Calculated properties

Task: estimate the r2SCAN+rVV10 result for Fm-3m SrCl2(111) on Fm-3m Mg2Si(111).
Answer: work of separation 0.364 J/m², shortest distance across 2.61 Å and interface dipole -0.153 eV